Computed values

MgZnO₂ (magnesium zinc oxide) (P3m1), neutral Zn monovacancy, vs. pure elements, 36 atoms/cell by AM05 (remark: doubtful: it includes the strain energy of another functional's geometry) → defect formation enthalpy ΔHf 6.09 eV
WAl₁₂ intermetallic (Im3̄), neutral interstitial Al, 26-atom host supercell, Al-rich regime by MACE-MPA-0 (machine-learned potential) → defect formation enthalpy ΔHf 2.13 eV
ZnAl6SiN8 (Pm), neutral Zn-on-N antisite (site 5 of 6), 32-atom cell, from the pure elements by MACE-MPA-0+D3(BJ) (machine-learned potential) → defect formation enthalpy ΔHf 8.75 eV
ε-FeSi (P213), neutral Li interstitial, 32-atom cell, Si-rich by MACE-MPA-0+D3(BJ) (machine-learned potential) → defect formation enthalpy ΔHf 3.15 eV
GaAl₂As₃ (gallium aluminum arsenide) (P3m1), neutral As antisite on the Al site (site 2 of 2), vs. pure elements, 24 atoms/cell by rSCAN (remark: doubtful: it includes the strain energy of another functional's geometry) → defect formation enthalpy ΔHf 2.70 eV
TiMoS₂Se₂ (P3m1), neutral F interstitial, vs. pure elements, 24 atoms/cell by PET-MAD-S 1.6 (machine-learned potential) (remark: doubtful: it includes the strain energy of another functional's geometry) → defect formation enthalpy ΔHf -2.44 eV
Mg₄SnSiO₈ (F4̄3m), neutral O monovacancy (next to 1 Si), vs. pure elements, 28 atoms/cell by SevenNet-0 (machine-learned potential) → defect formation enthalpy ΔHf 6.45 eV
Ge₂Si (P3m1), neutral interstitial Si, 36-atom host supercell, Si-rich regime by GGA-PBE → defect formation enthalpy ΔHf 3.50 eV
theta-Al₂Cu, neutral Cu monovacancy, 24-atom host supercell, Al-rich regime by GGA-PBEsol → defect formation enthalpy ΔHf 0.62 eV
WN (P63/mmc), neutral W vacancy (site 2 of 2), 32-atom cell, N-rich by BLYP (remark: doubtful: it includes the strain energy of another functional's geometry) → defect formation enthalpy ΔHf -3.10 eV
Pt₃PdSi₄ (platinum palladium silicide) (Pm), neutral H interstitial, vs. pure elements, 32 atoms/cell by GGA-PBEsol → defect formation enthalpy ΔHf 1.37 eV
ZrCuSiP (P4/nmm), neutral Si antisite on the Cu site, vs. pure elements, 32 atoms/cell by GGA-PBEsol → defect formation enthalpy ΔHf 2.24 eV
LiF (I4/mmm), neutral F vacancy, under +0.5% of biaxial strain in the (001) plane, 32-atom cell, F-rich by SevenNet-0+D3(BJ) (machine-learned potential) → defect formation enthalpy ΔHf 5.94 eV
In₂GaAlO₆ (indium gallium aluminum oxide) (R3), neutral In monovacancy (site 1 of 2), vs. pure elements, 40 atoms/cell by GGA-PBEsol → defect formation enthalpy ΔHf 7.99 eV
In4AlAs5 (Cm), neutral As vacancy (site 1 of 5), 30-atom cell, from the pure elements by SevenNet-l3i5 (machine-learned potential) → defect formation enthalpy ΔHf 1.88 eV
W₂Mo₂S₅Se₃ (P3m1), neutral S monovacancy (site 4 of 5), vs. pure elements, 36 atoms/cell by rVV10 → defect formation enthalpy ΔHf 3.32 eV